Formula; Space group; Case; Theory; Remark; Result; experiment
TiW2NiSi4; #6; +2.4% [010] uniaxial strain; DFT-r2SCAN; -; electronic density of states near the Fermi level (within about 0.2 eV) 0.617 states/eV per atom; -
Pb4Hf3RuO12; #123; -; PBEsol+DMFT; -; "maximum long-time d-shell magnetic moment in the paramagnetic phase 1.385 Bohr magnetons; largest unscreened (instantaneous) d-shell local moment 1.905 Bohr magnetons; mass enhancement m*/m 3.155"; -
RbCl; #160; -; DFT-PBEsol; -; conduction-band effective mass 0.42 m0; RbCl (Fm-3m): electron mass 1.038 m_e (polaron mass, low temperature, cyclotron resonance)
TaNi2; #227; -; SevenNet-l3i5 (machine-learned potential); -; "longitudinal sound velocity vl (polycrystalline) 5.220 km/s; transverse sound velocity vt of the polycrystalline aggregate 2.560 km/s; Debye temperature ΘD from the average sound velocity 365.2 K"; -
Pt3Ni5; P4/mmm; -; WC; -; "electronic density of states near the Fermi level (within about 0.2 eV) 1.568 states/eV per atom; spin polarisation near the Fermi level -58.35 %; largest atomic spin magnetic moment 0.705 Bohr magnetons; MCA energy (positive for easy-axis anisotropy) 0.351 meV atom⁻¹; magnetocrystalline anisotropy constant K (K > 0 for an easy axis) 4.588 MJ/m³; orbital moment of the most magnetic element 0.038 Bohr magnetons"; -
beta-Fe2O3; -; -; LAK; -; theoretical band gap 0.74 eV; band gap 1.9 eV (β)
FeV2S6; #12; -; PET-OMat-S (machine-learned potential); doubtful: it includes the strain energy of another functional's geometry; enthalpy of formation -0.68 eV per atom; -
WFe3Ni4; I4/mmm; -; PBEsol+DMFT; -; "maximum long-time d-shell magnetic moment in the paramagnetic phase 2.088 Bohr magnetons; largest unscreened (instantaneous) d-shell local moment 2.506 Bohr magnetons"; -
Y2NiAl4Ge2; #139; -; MS-B86bl; doubtful; electronic density of states near the Fermi level (within about 0.2 eV) 0.356 states/eV per atom; -
AuVS2; #166; -; DFT-r2SCAN; -; "electronic density of states near the Fermi level (within about 0.2 eV) 0.487 states/eV per atom; mean magnitude of the group velocity on the Fermi surface 3.437 10⁵ m/s"; -
TaCo4Al3; #123; -; DFT-PBEsol; -; enthalpy of formation -0.53 eV per atom; -
HgZnO2; #141; -; DFT-PBEsol; -; theoretical band gap 0.00 eV; -
CuNiPt2; P-1; -; EAM (force field); without LO-TO splitting; highest phonon wavenumber at q = 0 (without LO–TO splitting) 249 cm⁻¹; -
rock salt HgSe; #225; -; DFT-HSE06; -; "electronic density of states near the Fermi level (within about 0.2 eV) 0.400 states/eV per atom; mean magnitude of the group velocity on the Fermi surface 6.629 10⁵ m/s"; -
V5Pd; #123; +0.8% (001) biaxial strain; CHGNet 0.3.0 (machine-learned potential); -; atomic volume 13.9 Å³ per atom; -
Ca2SnO4; #55; +3% (010) biaxial strain; DFT-PBEsol; -; theoretical band gap 2.54 eV; unstrained Ca2SnO4 (Pbam): band gap 5.05 eV